DFT results

## SrAlIO6 (P-31c), 600 K
r2SCAN results
frequency at which the normalised accumulated lattice thermal conductivity reaches 50%: 76 cm-1
frequency at which the normalised accumulated lattice thermal conductivity reaches 90%: 213 cm-1

## V2Si2O7 (P-1), 600 K
r2SCAN+U results
frequency at which the normalised accumulated lattice thermal conductivity reaches 50%: 89 cm-1
frequency at which the normalised accumulated lattice thermal conductivity reaches 90%: 462 cm-1

## K2Si4O9 wadeite, 600 K
r2SCAN results
frequency at which the normalised accumulated lattice thermal conductivity reaches 50%: 94 cm-1
frequency at which the normalised accumulated lattice thermal conductivity reaches 90%: 483 cm-1

## MgS (R3m), 600 K
r2SCAN results
frequency at which the normalised accumulated lattice thermal conductivity reaches 50%: 96 cm-1
frequency at which the normalised accumulated lattice thermal conductivity reaches 90%: 189 cm-1

## B19 WIr, 600 K
r2SCAN results
frequency at which the normalised accumulated lattice thermal conductivity reaches 50%: 121 cm-1
frequency at which the normalised accumulated lattice thermal conductivity reaches 90%: 158 cm-1

## HfS3 (P21/m), 300 K
r2SCAN+rVV10 results
frequency at which the normalised accumulated lattice thermal conductivity reaches 50%: 55 cm-1
frequency at which the normalised accumulated lattice thermal conductivity reaches 90%: 135 cm-1

## LiRhS2 (P-3m1), 600 K
r2SCAN results
frequency at which the normalised accumulated lattice thermal conductivity reaches 50%: 116 cm-1
frequency at which the normalised accumulated lattice thermal conductivity reaches 90%: 177 cm-1

## V(CO3)2 (P21/c), at 600 K
r2SCAN+U results
frequency at which the normalised accumulated lattice thermal conductivity reaches 50%: 82 cm-1
frequency at which the normalised accumulated lattice thermal conductivity reaches 90%: 378 cm-1

## Mn2SnS6 (C2/m), 300 K
r2SCAN+rVV10 results
frequency at which the normalised accumulated lattice thermal conductivity reaches 50%: 64 cm-1
frequency at which the normalised accumulated lattice thermal conductivity reaches 90%: 143 cm-1

## SrTaO2N (Cc), 300 K
r2SCAN results
frequency at which the normalised accumulated lattice thermal conductivity reaches 50%: 99 cm-1
frequency at which the normalised accumulated lattice thermal conductivity reaches 90%: 377 cm-1

## CsPr(SO4)2 (Pnna), 300 K
r2SCAN results
frequency at which the normalised accumulated lattice thermal conductivity reaches 50%: 41 cm-1
frequency at which the normalised accumulated lattice thermal conductivity reaches 90%: 151 cm-1

## ZnO (P63mc), 300 K
r2SCAN results
frequency at which the normalised accumulated lattice thermal conductivity reaches 50%: 81 cm-1
frequency at which the normalised accumulated lattice thermal conductivity reaches 90%: 168 cm-1

## GeSiS3 (P21/c), 300 K
r2SCAN+rVV10 results
frequency at which the normalised accumulated lattice thermal conductivity reaches 50%: 35 cm-1
frequency at which the normalised accumulated lattice thermal conductivity reaches 90%: 195 cm-1

## tetragonal Mg2TiO4, 600 K
r2SCAN results
frequency at which the normalised accumulated lattice thermal conductivity reaches 50%: 80 cm-1
frequency at which the normalised accumulated lattice thermal conductivity reaches 90%: 158 cm-1

## Ba2MgAsP (Cmc21), 300 K
r2SCAN+rVV10 results
frequency at which the normalised accumulated lattice thermal conductivity reaches 50%: 37 cm-1
frequency at which the normalised accumulated lattice thermal conductivity reaches 90%: 134 cm-1

## Mg2ZnWN4 (I-42m), 300 K
r2SCAN results
frequency at which the normalised accumulated lattice thermal conductivity reaches 50%: 72 cm-1
frequency at which the normalised accumulated lattice thermal conductivity reaches 90%: 127 cm-1

## SiPN3 (Cc), at 600 K
r2SCAN results
frequency at which the normalised accumulated lattice thermal conductivity reaches 50%: 118 cm-1
frequency at which the normalised accumulated lattice thermal conductivity reaches 90%: 270 cm-1

## NbIr3 (Pm-3m), 600 K
r2SCAN results
frequency at which the normalised accumulated lattice thermal conductivity reaches 50%: 119 cm-1
frequency at which the normalised accumulated lattice thermal conductivity reaches 90%: 164 cm-1

## NiWO4 (P2/c), at 600 K
r2SCAN+U results
frequency at which the normalised accumulated lattice thermal conductivity reaches 50%: 73 cm-1
frequency at which the normalised accumulated lattice thermal conductivity reaches 90%: 293 cm-1

## BaGaAlSe4 (P4/nbm), at 300 K
r2SCAN+rVV10 results
frequency at which the normalised accumulated lattice thermal conductivity reaches 50%: 41 cm-1
frequency at which the normalised accumulated lattice thermal conductivity reaches 90%: 130 cm-1

## Li2Sn(OH)6 (P21/c), at 300 K
r2SCAN results
frequency at which the normalised accumulated lattice thermal conductivity reaches 50%: 59 cm-1
frequency at which the normalised accumulated lattice thermal conductivity reaches 90%: 152 cm-1

## Zn2InSbO6 (R3), 300 K
r2SCAN results
frequency at which the normalised accumulated lattice thermal conductivity reaches 50%: 60 cm-1
frequency at which the normalised accumulated lattice thermal conductivity reaches 90%: 173 cm-1

## Mn2Se3S (Pm), 600 K
r2SCAN+rVV10 results
frequency at which the normalised accumulated lattice thermal conductivity reaches 50%: 67 cm-1
frequency at which the normalised accumulated lattice thermal conductivity reaches 90%: 115 cm-1

## DySBr (Pmmn), 600 K
r2SCAN+rVV10 results
frequency at which the normalised accumulated lattice thermal conductivity reaches 50%: 48 cm-1
frequency at which the normalised accumulated lattice thermal conductivity reaches 90%: 219 cm-1

## Ag2CdSiTe3S (Cm), 300 K
r2SCAN+rVV10 results
frequency at which the normalised accumulated lattice thermal conductivity reaches 50%: 19 cm-1
frequency at which the normalised accumulated lattice thermal conductivity reaches 90%: 74 cm-1

## K2Sn2Si2O7 (P-3m1), 300 K
r2SCAN results
frequency at which the normalised accumulated lattice thermal conductivity reaches 50%: 63 cm-1
frequency at which the normalised accumulated lattice thermal conductivity reaches 90%: 159 cm-1

## Cu2GeS3 (Cmc21), 300 K
r2SCAN results
frequency at which the normalised accumulated lattice thermal conductivity reaches 50%: 39 cm-1
frequency at which the normalised accumulated lattice thermal conductivity reaches 90%: 68 cm-1

## MgSnSb2 (I-42d), at 300 K
r2SCAN+rVV10 results
frequency at which the normalised accumulated lattice thermal conductivity reaches 50%: 26 cm-1
frequency at which the normalised accumulated lattice thermal conductivity reaches 90%: 56 cm-1

## Y6UO12 (R-3), 300 K
r2SCAN results
frequency at which the normalised accumulated lattice thermal conductivity reaches 50%: 60 cm-1
frequency at which the normalised accumulated lattice thermal conductivity reaches 90%: 173 cm-1

## TiAuAl (F-43m), 300 K
r2SCAN results
frequency at which the normalised accumulated lattice thermal conductivity reaches 50%: 59 cm-1
frequency at which the normalised accumulated lattice thermal conductivity reaches 90%: 125 cm-1

## MgZnTe2 (Pmn21), 300 K
r2SCAN+rVV10 results
frequency at which the normalised accumulated lattice thermal conductivity reaches 50%: 31 cm-1
frequency at which the normalised accumulated lattice thermal conductivity reaches 90%: 70 cm-1

## Ni2PtS6 (C2/m), 300 K
r2SCAN+rVV10 results
frequency at which the normalised accumulated lattice thermal conductivity reaches 50%: 75 cm-1
frequency at which the normalised accumulated lattice thermal conductivity reaches 90%: 156 cm-1